First-principles data

Pb4Cd2Se5Te (P-3m1), (10-10) surface, 3.7 Å film by DFT (r2SCAN) → electron affinity 3.82 eV
Li2SnS3 (No. 15), point defect S_i (q = 0), vs. pure elements, 24 atoms/cell by MACE-MPA-0 (machine-learned potential) → defect formation energy 1.18 eV
CrAsSe (Pca21), neutral Cr vacancy, 24-atom cell by DD-r2SCANH → theoretical maximum gap around the Fermi energy 0.527 eV, theoretical HOMO-LUMO energy gap ΔEHL 0.527 eV, net spin magnetisation per cell 18 μ_B, maximum site-projected spin moment 3.126 μ_B
In3Sn (No. 221), point defect Sn_In (q = 0), supercell of 32 atoms, under indium-rich conditions by DFT (r2SCAN) (remark: doubtful) → defect formation energy -0.17 eV
Zr3MnAl3Si2 (No. 189), (10-10)-oriented surface, 17.0 Å thick layer by SevenNet-l3i5 (machine-learned potential) → γ_surf 1.81 J/m2
Ca3Mg3In2 (No. 189) by r2SCAN+rVV10 → mean density of states in a window of roughly ±0.4 eV centred on EF 0.581 states/eV per atom
SrCuP (No. 187), point defect Cu_P (q = 0), 24-atom host supercell by HSE12s → mean density of states in a window of roughly ±0.4 eV centred on EF 0.281 states/eV per atom
MnFe2Ni (No. 166), (11-20)-oriented surface, 4.9 Å thick layer by HISS → magnetic moment 2.37 μ_B/atom